Calculated properties

PET-OMat-S+D3(BJ) (machine-learned potential) predicts that molybdenum sulfide selenide [C2/m] (+2% isotropic strain within the (100) plane) has a strain energy of 10.25 meV/atom and a half-trace of the in-plane stress tensor (compression negative) of 4.353 GPa. DFT (PBEsol) predicts that IrCoAl$_{2}$ [Fm$\bar{3}$m] (+1% uniaxial strain parallel to [111]) has an a-axis lattice constant of 5.858 Å, a theoretical density of 10.08 g/cm3, a nearest-neighbor distance averaged over all atoms of 2.529 Å, a shortest bond length from Al to its first coordination sphere of 2.528 Å, a maximum first-shell bond length around aluminum of 2.564 Å and a ⟨ε$_{⊥}$⟩ of -0.239 %. r2SCAN meta-GGA predicts that 2H-silicon carbide [P6$_{3}$mc] (hexagonal wurtzite as starting point) has a relative energy vs. the Cm polymorph of -298.6 meV/atom. SevenNet-l3i5 (machine-learned potential) gives Co$_{2}$Ni$_{3}$Si$_{10}$ [Immm] (-3% uniaxial strain parallel to [100]) a strain energy of 3.220 meV/atom and a uniaxial stress (tension positive) of -2.480 GPa. PBE+D3(BJ) predicts that bismuthinite (bismuth(III) sulfide) has a theoretical band-gap energy of 1.2 eV. In experiments on it, the band gap is 1.3 eV (orthorhombic). HSEsol predicts that Cd$_{2}$SeTe [P3m1] has a theoretical direct band gap of 0.861 eV. SCAN gives LaNbO4 [Cmmm] an enthalpy of formation of -3.2 eV/atom. r2SCAN meta-GGA gives A15 Ti3Ir [Pm-3n] (-2.4% uniaxial strain along [111]) a lowest optical-branch frequency at the BZ center (negative for an imaginary mode) of 113.3 cm^-1. PET-OMat-S (machine-learned potential) predicts that cubic tungsten(VI) oxide has a lowest optical-branch frequency at the BZ center (negative for an imaginary mode) of 86.79 cm^-1. PBEsol+D3+SOC predicts that SbSe$_{3}$ [P4/mmm] ([001], [100] shear strain component = +1.8%) (remark: doubtful) has an avg. Fermi velocity v$_{F}$ of 10.35 10⁵ m/s. vdW-DF-cx gives SnPbSi$_{2}$O$_{8}$ [Pmmm] (remark: doubtful: it includes the strain energy of another functional's geometry) an enthalpy of formation of -1.7 eV/atom. DFT (PBE) predicts that Ca2NCl [R-3m] has an average ε$_{∞}$ of 4.667.